Calculated properties

Q: What does r²SCAN give for a Zn atom (neighbours O at 1.93, 1.96, 1.99 and 2.11 Å; H at 1.72 Å; nearest metal Ga at 2.67 Å; 1.72 Å from the defect) at interstitial H (charge 0; as H on metal; nearest metals Zn at 1.7 Å, Zn at 1.7 Å, Ga at 3.0 Å, Zn at 3.3 Å and In at 3.4 Å) in reduced-density amorphous InGaZnO4 (ρ = 5.53 g cm⁻³) (remark: a learned potential made the glass; the structure isn't a minimum in HSE06; the isotropic part lacks core polarization; this form is never the stable one in HSE06)?
A: The ⁶⁷Zn Fermi contact coupling constant is -41.8 MHz, the principal ⁶⁷Zn HFCC (smallest in magnitude) is -32.4 MHz, the zinc-67 principal hyperfine parameter A of intermediate magnitude is -33.2 MHz and the principal ⁶⁷Zn HFCC (largest in magnitude) is -59.9 MHz.